{"compound": "Y3ScO6", "space_group": "#148", "system": "Ga_Sc (site 1 of 2), 1 out of 4", "method": "DFT-PBEsol", "substitution energy E_sub [eV]": 4.24}
{"compound": "(110)-oriented Pt3S2Se2Te2 surface", "space_group": "#12", "system": "11.0-Å-thick slab", "method": "DFT-PBEsol", "vacuum work function [eV]": 5.26}
{"compound": "(100)-oriented Zr3TiMo2N6 surface", "space_group": "#12", "system": "15.5-Å-thick slab", "method": "r2SCAN+D3(BJ)", "specific surface energy [J/m^2]": 2.44}
{"compound": "SnHgS2", "space_group": "P-1", "system": "(100) surface, 3.7 Å film", "method": "DFT-PBEsol", "specific surface energy [J/m^2]": 0.27}
{"compound": "Mn4RuCo3", "space_group": "Pmmm", "system": "Zn substituting for Co (site 1 of 2), 1 in 12", "method": "optPBE-vdW", "density of states within about 0.4 eV of the Fermi energy [states/eV per atom]": 0.933, "spin polarization ratio near the Fermi energy [%]": 60.77, "total spin magnetic moment of the cell [μ_B]": 60.04, "largest atomic spin magnetic moment [μ_B]": 2.897}
{"compound": "HfPo", "space_group": "#225", "method": "DFT-HSE06", "calculated energy gap [eV]": 0.00}
{"compound": "ZrW4Mo5", "space_group": "#123", "method": "OFR2", "calculated energy gap [eV]": 0.00}
{"compound": "HgZnSe2", "space_group": "Pna21", "method": "DFT-HSE06", "calculated energy gap [eV]": 1.01}
{"compound": "(110)-oriented TaNi4Al5 surface", "space_group": "#123", "system": "6.0-Å-thick slab", "method": "DFT-HSE06", "vacuum work function [eV]": 4.71}
{"compound": "FrNaLiP", "space_group": "#31", "method": "r2SCANh", "remark": "doubtful: it includes the strain energy of another functional's geometry", "enthalpy of mixing ΔH_mix from the Pmmn end members FrNa2P and FrLi2P [meV per atom]": 46.60}
{"compound": "chalcopyrite CuAlTe2", "system": "Ge_Cu, 1 out of 8", "method": "DFT-r2SCAN", "substitution energy E_sub [eV]": 2.90}
{"compound": "ordered WS1.75Te0.25", "space_group": "#6", "system": "Br_S (site 6 of 7), 1 out of 28", "method": "r2SCAN+D3(BJ)", "substitution energy E_sub [eV]": 2.09}
{"compound": "LaIn", "system": "(110)-oriented film, thickness t ≈ 14 Å", "method": "AM05", "vacuum work function [eV]": 2.53}
{"compound": "(11-20)-oriented CsAuF6 surface", "space_group": "#166", "system": "12.1-Å-thick slab", "method": "r2SCAN+rVV10", "calculated energy gap [eV]": 2.80}
{"compound": "Hg2Zn2S3Se", "space_group": "Cm", "system": "I substituting for Se, 1 in 4", "method": "DFT-PBEsol", "substitution energy E_sub [eV]": 0.85}
{"compound": "WC-type NbN", "system": "As_Nb, 1 out of 18", "method": "DFT-HSE06", "substitution energy E_sub [eV]": 5.71}
{"compound": "(100)-oriented LaZn2GaGe surface", "space_group": "#44", "system": "8.5-Å-thick slab", "method": "r2SCAN+SOC", "remark": "doubtful: it includes the strain energy of another functional's geometry", "specific surface energy [J/m^2]": 1.01}
{"compound": "Au2SnBi", "space_group": "P-6m2", "method": "DFT-HSE06", "density of states within about 0.2 eV of the Fermi energy [states/eV per atom]": 0.393}
{"compound": "In4Al3Sb7", "space_group": "#44", "system": "Hg_In (site 2 of 2), 1 out of 8", "method": "DFT (LDA)", "calculated ε(lowest unoccupied) − ε(highest occupied) [eV]": 0.000}
{"compound": "AlAsSiS", "space_group": "#156", "system": "nanosheet, 3-layer-thick film", "method": "r2SCAN+D4+SOC", "calculated energy gap [eV]": 0.62}
{"compound": "A15 V3Pd", "system": "Fe_Pd, 1 out of 8", "method": "DFT-HSE06", "density of states within about 0.4 eV of the Fermi energy [states/eV per atom]": 0.806}
{"compound": "Ti3Zn2Ga", "space_group": "C2/m", "system": "Cd substituting for Ga, 1 in 6", "method": "DFT (LDA)", "density of states within about 0.4 eV of the Fermi energy [states/eV per atom]": 0.939}
{"compound": "CaCu3Si2Ge2O12", "space_group": "#12", "method": "MACE-MPA-0 (machine-learned potential)", "enthalpy of formation [eV/atom]": -1.82}
{"compound": "Ag3Al5", "space_group": "P1", "system": "neutral Al vacancy (site 5 of 5), 32-atom cell", "method": "DFT-HSE06", "density of states within about 0.4 eV of the Fermi energy [states/eV per atom]": 0.289}